According to harmonic transition-state theory on rev-vdW-DF2, the step in which adsorbed Al(CH3)2Cl and adsorbed TiCl4 react to give adsorbed Al(CH3)2Cl2 and adsorbed TiCl3 on Al-terminated Al3Ti(110) (remark: this method missed its lab check on barriers; close to its periodic image, so may depend on the cell's size) has a log10 of the backward rate constant in s⁻¹ (300 °C, per site at unit coverages) of 4.1.
At the harmonic transition-state theory on optB88-vdW//rev-vdW-DF2 level, RuH(PF3)3* dissociation into RuH(PF3)2* and PF3* on Ru(0001) (remark: the same calculation in rev-vdW-DF2 missed its lab check on barriers; a bond is so stretched that an adsorbate may be little more than its pieces; a ligand is bound by another atom than usual; an earlier saddle may be higher) shows a log10 of the backward rate constant in s⁻¹ (300 °C, per site at unit coverages) of 6.4.
According to harmonic transition-state theory on RPBE//rev-vdW-DF2, the formation of MoBr2* and NH3* from Mo(NH3)Br2* on the Mo/N-terminated (001) facet of β-phase Mo2N (remark: the program warned about an electronic state) has a log10 of the backward rate constant in s⁻¹ (300 °C, per site at unit coverages) of 5.5.
At the harmonic transition-state theory on RPBE//rev-vdW-DF2 level, the reaction Cu(acac)2* → Cu(acac)* + acac* on Cu(111) (acac: acetylacetonate) shows a log10 of the backward rate constant in s⁻¹ (300 °C, per site at unit coverages) of 8.3 and a log10 of the reaction probability per collision from the gas (300 °C) of -13.2.
At the harmonic transition-state theory on RPBE//rev-vdW-DF2 level, the decomposition of surface-bound SiI3CH3 to surface-bound SiI2CH3 and iodine adatom on Mo(110) (remark: it probably has a faster way to split; no saddle, as the path falls straight to the products; a reactant or product has no intact minimum; further bonds break past the saddle) shows a log10 of the backward rate constant in s⁻¹ (300 °C, per site at unit coverages) of -1.7.
According to harmonic transition-state theory on rev-vdW-DF2, the decomposition of surface-bound AlHCl to surface-bound AlH and chlorine adatom on Ir(111) (remark: this method missed its lab check on barriers; the barrier may be far too high, as the path may not begin at the reactant's lowest pose) has a log10 of the backward rate constant in s⁻¹ (300 °C, per site at unit coverages) of 10.3.
At the harmonic transition-state theory on rev-vdW-DF2 level, the reaction WBr5* + H* → WBr4* + HBr* on Si-terminated tetragonal WSi2(112) (remark: this method missed its lab check on barriers; the surface itself rearranges) shows a log10 of the backward rate constant in s⁻¹ (300 °C, per site at unit coverages) of 7.0.
According to harmonic transition-state theory on RPBE//rev-vdW-DF2, the reaction Co(tmeda)Cl* + Al(CH3)3Cl* → Co(tmeda)(CH3)Cl* + Al(CH3)2Cl* on Al/Co-terminated CoAl(110) (tmeda: tetramethylethylenediamine) (remark: only an estimate, as no saddle converged) has a log10 of the backward rate constant in s⁻¹ (300 °C, per site at unit coverages) of 3.8.
At the harmonic transition-state theory on optB88-vdW//rev-vdW-DF2 level, the reaction Al(CH3CH(CH2)CH3)2* + RhCl3* → Al(CH3CH(CH2)CH3)2Cl* + RhCl2* on Al/Rh-terminated RhAl(110) (remark: the same calculation in rev-vdW-DF2 missed its lab check on barriers; an adsorbate has partly split) shows a log10 of the backward rate constant in s⁻¹ (300 °C, per site at unit coverages) of -0.3.
At the harmonic transition-state theory on rev-vdW-DF2 level, Cl abstraction from adsorbed SiCl3OC(CH3)(CHC(CH3)(O)), giving SiCl2OC(CH3)(CHC(CH3)(O))* + Cl*, on Si-terminated CoSi2(111) (remark: this method missed its lab check on barriers) shows a log10 of the backward rate constant in s⁻¹ (300 °C, per site at unit coverages) of -3.8 and a log10 of the reaction probability per collision from the gas (300 °C) of -5.3.
According to harmonic transition-state theory on RPBE//rev-vdW-DF2, SiCl3I* → SiCl3* + I* on Si-terminated C54-TiSi2(111) (8.8 preadsorbed Si/nm²) (1.36 nm² cell) has a log10 of the backward rate constant in s⁻¹ (300 °C, per site at unit coverages) of -0.6 and a log10 of the reaction probability per collision from the gas (300 °C) of -13.8.
According to harmonic transition-state theory on RPBE//rev-vdW-DF2, the reaction Si2Cl6* → SiCl2SiCl3* + Cl* on Ni-terminated δ-Ni2Si(100) (axes b < a < c) (remark: a pose with a barely broken bond is lower; the saddle is mainly another motion than the bond's breaking) has a log10 of the backward rate constant in s⁻¹ (300 °C, per site at unit coverages) of -2.2.
At the harmonic transition-state theory on rev-vdW-DF2 level, the reaction Al(dmap)Cl2* → Al(dmap)Cl* + Cl* on Al/Ni-terminated NiAl(110) (dmap: 1-dimethylamino-2-propoxide) (remark: this method missed its lab check on barriers; the saddle has no imaginary mode on a rigid slab) shows a log10 of the backward rate constant in s⁻¹ (300 °C, per site at unit coverages) of 13.1 and a log10 of the reaction probability per collision from the gas (300 °C) of 0.0.
At the harmonic transition-state theory on rev-vdW-DF2 level, dissociation of adsorbed HCN into CH* and N* on Si-terminated TaSi2(10-12) (remark: this method missed its lab check on barriers; the surface itself rearranges) shows a log10 of the backward rate constant in s⁻¹ (300 °C, per site at unit coverages) of -3.0.
At the harmonic transition-state theory on RPBE//rev-vdW-DF2 level, the elementary step Al(C2H5)3* + TiBr4* → Al(C2H5)3Br* + TiBr3* on the Al-terminated (110) surface of γ-TiAl (remark: may include the slab's own magnetism; the saddle is only one stage's, and another may be higher; DFT didn't follow the whole path) shows a log10 of the backward rate constant in s⁻¹ (300 °C, per site at unit coverages) of 7.9.
At the harmonic transition-state theory on RPBE//rev-vdW-DF2 level, the decomposition SiH3CH3* → SiH2CH3* + H* over Si-terminated IrSi(011), indexed with b < a < c (remark: the saddle has no imaginary mode on a rigid slab; it probably has a faster way to split; the saddle is mainly another motion than the bond's breaking) shows a log10 of the backward rate constant in s⁻¹ (300 °C, per site at unit coverages) of 1.6 and a log10 of the reaction probability per collision from the gas (300 °C) of -5.2.
At the harmonic transition-state theory on RPBE//rev-vdW-DF2 level, the reaction Mo((CH3)3CN)(N(CH3)2)* → Mo(N(CH3)2)* + (CH3)3CN* on Si-terminated Mo5Si3(110) (remark: no saddle was found on the path) shows a log10 of the backward rate constant in s⁻¹ (300 °C, per site at unit coverages) of 5.1.
According to harmonic transition-state theory on RPBE//rev-vdW-DF2, the carbon-depositing step CNH2* → NH2* + C* on silicon-terminated NbSi2(10-12) has a log10 of the backward rate constant in s⁻¹ (300 °C, per site at unit coverages) of -1.7.
At the harmonic transition-state theory on rev-vdW-DF2 level, SiFN(CH3)2* → N(CH3)2* + SiF* over the Si-terminated (011) facet of RhSi (MnP-type structure, b < a < c) (remark: this method missed its lab check on barriers; a lower minimum than the products' lies just after the saddle) shows a log10 of the backward rate constant in s⁻¹ (300 °C, per site at unit coverages) of 11.7.
According to harmonic transition-state theory on r2SCAN+rVV10//rev-vdW-DF2, iodine transfer from adsorbed SiIN(CH3)2 to the Si-terminated (10-11) surface of hexagonal MoSi2 to form adsorbed SiN(CH3)2 (remark: the same calculation in rev-vdW-DF2 missed its lab check on barriers; the surface itself rearranges; the saddle has no imaginary mode on a rigid slab) has a log10 of the backward rate constant in s⁻¹ (300 °C, per site at unit coverages) of 2.2.
According to harmonic transition-state theory on optB88-vdW//rev-vdW-DF2, the step in which adsorbed TaCl5 and adsorbed AlH2 react to give adsorbed TaCl4 and adsorbed AlH2Cl on Al-terminated Al3Ta(110) (remark: the same calculation in rev-vdW-DF2 missed its lab check on barriers; the program warned about an electronic state) has a log10 of the backward rate constant in s⁻¹ (300 °C, per site at unit coverages) of -0.9.
According to harmonic transition-state theory on optB88-vdW//rev-vdW-DF2, Rh(CO)4* → Rh(CO)3* + CO* on Rh(111) with 4.0 CO/nm² preadsorbed (1.01 nm² cell) (remark: the same calculation in rev-vdW-DF2 missed its lab check on clean surfaces' barriers) has a log10 of the backward rate constant in s⁻¹ (300 °C, per site at unit coverages) of 9.0.
At the harmonic transition-state theory on rev-vdW-DF2 level, *SiHI → *SiH + *I on the Co/Si-terminated CoSi(100) facet (remark: this method missed its lab check on barriers) shows a log10 of the backward rate constant in s⁻¹ (300 °C, per site at unit coverages) of 11.5.
According to harmonic transition-state theory on RPBE//rev-vdW-DF2, dissociation of adsorbed SiClF3 into SiClF2* and F* on Si-terminated NiSi2(111) has a log10 of the backward rate constant in s⁻¹ (300 °C, per site at unit coverages) of -2.9 and a log10 of the reaction probability per collision from the gas (300 °C) of -16.1.
At the harmonic transition-state theory on r2SCAN+rVV10//rev-vdW-DF2 level, the decomposition of surface-bound Zn(C2H5)F to surface-bound Zn(C2H5) and fluorine adatom on W(110) (remark: the same calculation in rev-vdW-DF2 missed its lab check on barriers; no saddle, as the path falls straight to the products) shows a log10 of the backward rate constant in s⁻¹ (300 °C, per site at unit coverages) of 10.4 and a log10 of the reaction probability per collision from the gas (300 °C) of 0.0.
According to harmonic transition-state theory on optB88-vdW//rev-vdW-DF2, CH2CC(C)CHCHC* dissociation into CH2CCCHCHC* and C* on the Ni/Si-terminated NiSi(111) surface (remark: the same calculation in rev-vdW-DF2 missed its lab check on barriers; the surface itself rearranges) has a log10 of the backward rate constant in s⁻¹ (300 °C, per site at unit coverages) of 1.5.
At the harmonic transition-state theory on RPBE//rev-vdW-DF2 level, the SiHCl3* ⟶ SiHCl2* + Cl* dissociation on the mixed Ru/Si-terminated (110) facet of RuSi (CsCl type) (remark: it probably has a faster way to split; DFT didn't follow the whole path) shows a log10 of the backward rate constant in s⁻¹ (300 °C, per site at unit coverages) of -3.7 and a log10 of the reaction probability per collision from the gas (300 °C) of -17.2.
At the harmonic transition-state theory on rev-vdW-DF2 level, ligand loss from Mo(N(CH3)2)4* to give Mo(N(CH3)2)3* and N(CH3)2* on silicon-terminated Mo3Si(110) (remark: this method missed its lab check on barriers; no saddle was found on the path) shows a log10 of the backward rate constant in s⁻¹ (300 °C, per site at unit coverages) of -12.4 and a log10 of the reaction probability per collision from the gas (300 °C) of 0.0.
At the harmonic transition-state theory on optB88-vdW//rev-vdW-DF2 level, *CHNH2 → *CHNH + *H on the Hf/N-terminated HfN(100) facet (remark: the same calculation in rev-vdW-DF2 missed its lab check on barriers; the program warned about an electronic state) shows a log10 of the backward rate constant in s⁻¹ (300 °C, per site at unit coverages) of -1.5.
At the harmonic transition-state theory on RPBE//rev-vdW-DF2 level, the reaction SiF2I2* → SiFI2* + F* on Si-terminated PtSi(011) (axes b < a < c) (remark: a lower path, on which other bonds change too, may exist; further bonds break past the saddle) shows a log10 of the backward rate constant in s⁻¹ (300 °C, per site at unit coverages) of -5.9 and a log10 of the reaction probability per collision from the gas (300 °C) of -13.9.
At the harmonic transition-state theory on optB88-vdW//rev-vdW-DF2 level, CH3C* dissociation into CH3* and C* on the Al/Sc-terminated Al3Sc(111) surface (remark: the same calculation in rev-vdW-DF2 missed its lab check on barriers; an adsorbed atom has sunk below the surface) shows a log10 of the backward rate constant in s⁻¹ (300 °C, per site at unit coverages) of -5.0.
According to harmonic transition-state theory on optB88-vdW//rev-vdW-DF2, the reaction Al(CH3)3* → Al(CH3)2* + CH3* on Al-terminated θ-CuAl2(001) precovered with 15.7 Al per nm² (1.46 nm² cell) (remark: the same calculation in rev-vdW-DF2 missed its lab check on clean surfaces' barriers; the surface itself rearranges) has a log10 of the backward rate constant in s⁻¹ (300 °C, per site at unit coverages) of 8.2 and a log10 of the reaction probability per collision from the gas (300 °C) of 0.0.